Calculated properties

Within hybrid DFT (HSE06), monoclinic ordered Sn0.5Ge0.5Te0.125S0.125Se0.75 in Pm (remark: doubtful: the cell and its end members may not have kept one structure) is found to have an excess enthalpy over a mechanical mixture of R3m Sn2Ge2SSe3 and R3m Sn2Ge2TeSe3 of 3.853 meV per atom.